Within r2SCAN, the (010) surface of BaMgF4 in Cmcm (7.2 Å film) is found to have an IP of 8.70 eV. Within HSE06, the (100) surface plane of Hg₂CdSTe₂ in Imm2, orthorhombic (6.7 Å thin film) is found to have an IP of 5.47 eV. The (112̄0) surface plane of TiHf₂SiC₄ in P3m1, trigonal (8.5 Å thin film) was studied in r2SCAN, where its IP equals 3.66 eV. A sheet of TlNbOBr4 in C2 (1 layer) was studied in HSE06, where its IP equals 7.21 eV. The (110) surface plane of Ba₄SbBr₅ in C2/m, monoclinic (4.7 Å thin film) was studied in HSE06, where its IP equals 4.15 eV. Within r2SCAN, the (010) surface plane of InAgMg₂Se₄ in Cm, monoclinic (8.5 Å thin film) is found to have an IP of 5.79 eV. Within r2SCAN, the (010) surface plane of OsCs₂O₂F₄ in C2/m, monoclinic (9.5 Å thin film) is found to have an IP of 5.13 eV. A (010) thin film of sodium metagallate (~7 Å thick, outermost Na replaced by Ag) was studied in r2SCAN, where its IP equals 5.95 eV. A (110) film of Ga2PAs (about 10 Å thick) was studied in LDA, where its IP equals 5.03 eV. The (112̄0) surface plane of lutetium oxyselenide in P6₃/mmc, hexagonal (3.7 Å thin film) was studied in vdW-DF-cx, where its IP equals 5.66 eV. The (100) surface plane of ordered Cd₀.₅Zn₀.₅S in P4̄m2, tetragonal (13.8 Å thin film) was studied in PBEsol, where its IP equals 5.94 eV. Within LDA, the (100) surface plane of SnHfSr₂O₆ in I4/m, tetragonal (8.5 Å thin film) is found to have an IP of 6.06 eV.